Computed values

* Sb4Se3Te3 (space group Cm), sheet, 1 layer: r²SCAN+D3(BJ) E_f -0.16 eV per atom
* SrLa₂Cu₃Ag₃ intermetallic (space group P-62m): PET-OMAD-S (machine-learned potential) (remark: doubtful: it relaxed to a cell whose proportions differ from the given one's by over 8%) E_f -0.14 eV per atom
* W₃Se₄STe (space group Cm): r²SCAN+D3(BJ) E_f -0.57 eV per atom
* Ga₄NP₂Sb (space group P3m1): DFT-PBEsol E_f -0.10 eV per atom
* AuBS2 (space group P21): DFT-r2SCAN E_f -0.19 eV per atom
* Al5GaAsP5 (space group R3): DFT-PBEsol E_f -0.51 eV per atom
* Pt₂PdB (platinum palladium boride) (space group Cmcm): r²SCAN+SOC (remark: doubtful: it includes the strain energy of another functional's geometry) E_f -0.22 eV per atom
* PtCuAl intermetallic (space group F-43m): PET-OMat-S (machine-learned potential) E_f -0.45 eV per atom
* hafnium molybdate (space group P-3m1): r²SCAN+rVV10 E_f -2.62 eV per atom
* Sr₂MgZnBi₄ intermetallic (space group I-4m2): SevenNet-0 (machine-learned potential) E_f -0.52 eV per atom
* In₂GaPSb₂ (space group I-4m2): DFT-PBEsol E_f -0.09 eV per atom
* Pd₄Se (palladium selenide) (space group P-42₁c): MS0 (remark: doubtful: it includes the strain energy of another functional's geometry) E_f -0.15 eV per atom
* Nb₄MnFe₅Al₂ intermetallic (space group Amm2): DFT-PBEsol E_f -0.29 eV per atom
* ZrTi₃V₂C₆ (zirconium titanium vanadium carbide) (space group C2/m): DFT-HSE06 (remark: doubtful: it includes the strain energy of another functional's geometry) E_f -0.80 eV per atom
* CaHgSn intermetallic (space group P6₃mc): DFT-HSE06 (remark: doubtful: it includes the strain energy of another functional's geometry) E_f -0.57 eV per atom
* SrNi₄Ga₂ intermetallic (space group I4/mcm): r²SCAN+rVV10 E_f -0.30 eV per atom
* Y₅SnSe₄ (yttrium tin selenide) (space group I4/m): DFT-HSE06 (remark: doubtful: it includes the strain energy of another functional's geometry) E_f -1.79 eV per atom
* CaAuCuGe₂ (calcium gold copper germanide) (space group I-4m2): r²SCAN+SOC (remark: doubtful: it includes the strain energy of another functional's geometry) E_f -0.44 eV per atom
* ZrCoZn₄ intermetallic (space group Pmma): rMS-RPBEl (remark: doubtful: it includes the strain energy of another functional's geometry) E_f -0.20 eV per atom
* InGa₄PSb₄ (space group R3m): r²SCAN+SOC (remark: doubtful: it includes the strain energy of another functional's geometry) E_f -0.21 eV per atom
* Ta3V3Nb (space group R-3): r²SCAN+SOC (remark: doubtful: it includes the strain energy of another functional's geometry) E_f 0.03 eV per atom
* Sb6STe8 (space group Cm): r²SCAN+rVV10 (remark: doubtful: it includes the strain energy of another functional's geometry) E_f -0.14 eV per atom
* AgSbH₅F (space group I4mm): DFT-r2SCAN E_f -0.03 eV per atom
* Ba4SnS5 (space group I4/m): DFT-PBEsol E_f -1.77 eV per atom